First-principles data

## wurtzite aluminum nitride, defect pair of scandium on the aluminum site and an aluminum vacancy defect, charge -2, spin 1/2, about C1 symmetry, nucleus: Sc with 5 N at 1.93 to 2.72 Å, part of the defect, 4.36 Å from the atom with the most spin
DD-PBE0 on HSE06 geometries results
remark: transition-metal guests' couplings missed their lab check
isotropic ⁴⁵Sc hyperfine coupling a: -0.40 MHz
axial ⁴⁵Sc hyperfine coupling b (A∥ = a + 2b): -0.26 MHz

## B1 magnesium oxide, defect pair of fluorine on the oxygen site and scandium on the magnesium site, charge 0, spin 1, about Cs symmetry, nucleus: Sc with 5 O at 2.19 to 2.26 Å and 1 F at 2.34 Å, part of the defect and with the most spin
DD-PBE0 on HSE06 geometries results
remark: transition-metal guests' couplings missed their lab check; the ground state is unsure; the orbital term is left out, and may be large
isotropic ⁴⁵Sc hyperfine coupling a: 77.8 MHz
axial ⁴⁵Sc hyperfine coupling b (A∥ = a + 2b): -19.6 MHz

## 4H-silicon carbide, defect pair of aluminum on the silicon site and scandium on the silicon site, 4H polytype, charge -1, spin 1/2, on the hexagonal site of Si and the quasi-cubic site of Si, about Cs symmetry, nucleus: Sc with 4 C at 2.09 to 2.17 Å, part of the defect, 2.14 Å from the atom with the most spin
HSE06 results
remark: transition-metal guests' couplings missed their lab check
isotropic ⁴⁵Sc hyperfine coupling a: 81.5 MHz
axial ⁴⁵Sc hyperfine coupling b (A∥ = a + 2b): 32.9 MHz

## m-hafnium oxide, defect pair of scandium on the hafnium site and tantalum on the hafnium site, charge +1, spin 1/2, about C1 symmetry, nucleus: Sc with 7 O at 2.05 to 2.31 Å, part of the defect, 2.19 Å from the atom with the most spin
PBEsol on HSE06 geometries results
remark: transition-metal guests' couplings missed their lab check
isotropic ⁴⁵Sc hyperfine coupling a: -8.23 MHz
axial ⁴⁵Sc hyperfine coupling b (A∥ = a + 2b): -0.25 MHz

## monoclinic zirconia in P2_1/c, defect pair of scandium on the zirconium site and an oxygen vacancy defect, charge +2, spin 1/2, on the O site with 3 Zr at a mean 2.09 Å, about C1 symmetry, nucleus: Sc with 6 O at 2.04 to 2.17 Å, part of the defect, 2.17 Å from the atom with the most spin
DD-PBE0 on HSE06 geometries results
remark: transition-metal guests' couplings missed their lab check
isotropic ⁴⁵Sc hyperfine coupling a: -12.5 MHz
axial ⁴⁵Sc hyperfine coupling b (A∥ = a + 2b): 1.63 MHz